Calculated properties

the reaction SiHCH3* → SiCH3* + H* on Si-terminated tetragonal WSi2(112) by harmonic transition-state theory on RPBE//rev-vdW-DF2 (remark: the barrier may be too low, as DFT didn't follow the whole path) -> log₁₀ of the forward rate constant k_f (s⁻¹) at 200 °C 7.7, log₁₀ of the forward rate constant k_f (s⁻¹) at 300 °C 8.6, log₁₀ of the forward rate constant k_f (s⁻¹) at 400 °C 9.3, log10(k_rev/s⁻¹) at 300 °C, per site at unit coverages 5.9
aqueous conversion of [Ce(C2H3O2)2(H2O)6]⁺ (capped square antiprismatic, doublet, ligand bound by 3 carboxyl O) to [Ce(C2H3O2)2(H2O)5]⁺ (tricapped trigonal prismatic, doublet, ligand bound by 4 carboxyl O), balanced by liquid water; ligand, in any protonation state: acetate by ωB97M-V/SMD//B3LYP-D4 with no outer waters (remark: not checked against measurements) -> standard Gibbs free energy change at 25 °C -5.2 kJ/mol
beta-gallium sesquioxide, carbon-on-oxygen substitution neighboring a silicon-on-gallium substitution, ground-state configuration in each charge state by DFT (r2SCAN) (remark: not checked against measurements) -> V_rel (q = 0) 0.0 Å³
zinc-blende indium monophosphide in F4̄3m, no. 216, oxygen-on-phosphorus substitution, 1E20 defects/cc, defect charge -1, free-carrier scattering off by HSE06 (partly with r²SCAN force constants) + T-matrix and Boltzmann transport (remark: the same calculation in r2SCAN missed its lab check on dopants that give free carriers; the defect's scattering is probably a little low; from a small supercell, whose images affect the defect strongly) -> lattice thermal conductivity κ_L at 300 K including only the force-constant perturbation of the defect 28.7 W m-1 K-1